Simulation summary

At the B2GP-PLYP-D3(BJ)//ωB97X-D3(BJ) level, the gas-phase negative-ion formation process TiF + e⁻ → F + Ti⁻ (remark: not checked against measurements) shows a thermochemical onset at 0 K of 5.82 eV. At the r²SCAN-D4//ωB97X-D3(BJ) level, the gas-phase dissociative electron attachment e⁻ + WCl5(SMe2) → WCl4(SMe2)⁻ + Cl (remark: not checked against measurements) shows a thermochemical onset at 0 K of 0.95 eV. According to CCSD(T)//ωB97X-D3(BJ), e + (SiH3)2O → SiH3O + SiH3+ + 2e (dissociative ionization, gas phase) (remark: not checked against measurements) has a thermochemical onset at 0 K of 13.63 eV. At the B2GP-PLYP-D3(BJ)//ωB97X-D3(BJ) level, the gas-phase dissociative ionization e⁻ + AlMe3(NH3) → AlMe3⁺ + NH3 + 2 e⁻ (remark: not checked against measurements) shows a thermochemical onset at 0 K of 9.82 eV. According to CCSD(T)//ωB97X-D3(BJ), the gas-phase dissociative electron attachment e⁻ + TiCl(OMe)2 → TiCl(OMe)⁻ + OCH3 (remark: not checked against measurements) has a thermochemical onset at 0 K of 3.90 eV. According to r²SCAN-D4//ωB97X-D3(BJ), the gas-phase dissociative electron attachment e⁻ + OsOCl2 → OsOCl + Cl⁻ (remark: not checked against measurements; includes a large, rough spin-orbit shift) has a thermochemical onset at 0 K of 0.26 eV. At the ωB97M-V//ωB97X-D3(BJ) level, the gas-phase dissociative ionization e⁻ + FeCp(SiH3)(CO)2 → Fe(SiH3)(CO)2⁺ + Cp + 2 e⁻ (remark: not checked against measurements; the double hybrid and the other functionals disagree; spin-contaminated) shows a thermochemical onset at 0 K of 11.24 eV. At the r²SCAN-D4//ωB97X-D3(BJ) level, GeH2F⁻ formation by electron attachment to gas-phase GeH3F with loss of a neutral hydrogen atom (remark: not checked against measurements) shows a thermochemical onset at 0 K of 1.49 eV. At the r²SCAN-D4//ωB97X-D3(BJ) level, the loss of H⁻ from GeH(NH2)2 on gas-phase electron attachment to leave neutral Ge(NH2)2 (remark: not checked against measurements) shows a thermochemical onset at 0 K of 0.62 eV. At the B2GP-PLYP-D3(BJ)//ωB97X-D3(BJ) level, the gas-phase dissociative ionization e⁻ + GaCl2(SMe) → GaCl(SMe) + Cl⁺ + 2 e⁻ (remark: not checked against measurements) shows a thermochemical onset at 0 K of 17.09 eV. At the CCSD(T)//ωB97X-D3(BJ) level, the Ga(SiH3)⁺ + SiH3⁻ channel in the electron-impact ion-pair dissociation of gas-phase Ga(SiH3)2 (remark: not checked against measurements) shows a thermochemical onset at 0 K of 7.48 eV. According to PBE0-D3(BJ)//ωB97X-D3(BJ), the gas-phase dissociative ionization e⁻ + MnI(CO)3 → Mn(CO)3 + I⁺ + 2 e⁻ (remark: not checked against measurements; includes a large, rough spin-orbit shift; a ground state's spin is unsure) has a thermochemical onset at 0 K of 13.08 eV.